Calculated properties

crystal & system & functional & remark & initial-state In 1s binding energy relative to the average for indium in the defect-free film [eV] & initial-state In 1s core-level binding energy shift relative to the same atom in the defect-free structure [eV] \\
\hline
amorphous indium-gallium oxide (2:1 In:Ga) & In atom (with a share of the trapped electrons; neighbours O at 2.05, 2.09, 2.15 and 2.23 Å; nearest metal In at 2.91 Å; 2.16 Å from the defect) at an O vacancy with one H 2.6 Å away (charge -1; as H on metal; the missing O was bonded to 3 In and 1 Ga; the metals nearest to the vacant site are In at 1.7 Å, Ga at 2.2 Å, In at 2.2 Å, Ga at 2.5 Å and Ga at 3.5 Å) & DFT (r2SCAN) & not checked against measurements; a learned potential made the glass; metals trap two of the electrons, and in HSE06 such forms are almost never as stable as charge +1; without the cell's charged background, about 0.2 eV higher per unit of positive charge; with the core hole its sign may differ & 0.06 & 0.73 \\
amorphous indium-zinc oxide (2:1 In:Zn) & In atom (bonded to 6 O; 3.92 Å from the defect) at an O vacancy holding one H (charge +1; as H on metal; the missing O was bonded to 3 In and 1 Zn; nearest metals In at 2.1 Å, Zn at 2.4 Å, In at 2.6 Å, In at 2.7 Å and In at 3.0 Å) & DFT (r2SCAN) & not checked against measurements; a learned potential made the glass; includes a lasting rearrangement of the glass; without the cell's charged background, about 0.2 eV higher per unit of positive charge; with the core hole its sign may differ & 0.07 & 0.25 \\
amorphous In-Zn oxide (In:Zn = 5:1) & In atom (neighbours O at 2.06, 2.06, 2.17 and 2.17 Å; H at 1.87 Å; nearest metal Zn at 3.07 Å; 1.87 Å from the defect) at interstitial H (charge -1; as H on metal; nearest metals In at 1.9 Å, In at 2.0 Å, In at 2.8 Å, Zn at 3.0 Å and In at 3.2 Å) & DFT (r2SCAN) & not checked against measurements; a learned potential made the glass; usually not the lowest form at this charge; includes a lasting rearrangement of the glass; without the cell's charged background, about 0.2 eV higher per unit of positive charge; with the core hole its sign may differ & -0.07 & 0.08 \\
amorphous mixed oxide of indium, gallium and zinc in the atomic proportions 4:1:1 & In atom (bonded to 6 O; 3.89 Å from the defect) at an O vacancy holding one H (charge -1; as H on metal; the missing O was bonded to 4 In; nearest metals In at 1.6 Å, In at 2.0 Å, In at 2.3 Å, In at 2.7 Å and In at 3.8 Å) & DFT (r2SCAN) & not checked against measurements; a learned potential made the glass; it may ionize in a larger cell; metals trap two of the electrons, and in HSE06 such forms are almost never as stable as charge +1; without the cell's charged background, about 0.2 eV higher per unit of positive charge; with the core hole its sign may differ & 0.51 & -0.05 \\